r2SCAN+U run on SrMnWO6 (space group P-31c) finished: formation energy per atom = -2.46 eV atom⁻¹
r2SCAN run on Zr₅Al₃C₂ (space group I4/mmm, #139) finished: formation energy per atom = -0.54 eV atom⁻¹
r2SCAN+U run on Y₃MnO₆ (space group Cmc2₁, #36) finished: formation energy per atom = -3.40 eV atom⁻¹
r2SCAN run on Ba2SmMgN3 (space group P21/m) finished: formation energy per atom = -0.96 eV atom⁻¹
r2SCAN+rVV10 run on Nb₂Te₅ (space group P2₁/m, #11) finished: formation energy per atom = -0.45 eV atom⁻¹
r2SCAN run on Fe5B12N12Se5 (space group P-1) finished: formation energy per atom = -1.07 eV atom⁻¹
r2SCAN run on AgTiNbO₅ (space group C2/m, #12) finished: formation energy per atom = -2.54 eV atom⁻¹
r2SCAN run on Cr₂NiIr₃ (space group P6̄2m, #189) finished: formation energy per atom = -0.15 eV atom⁻¹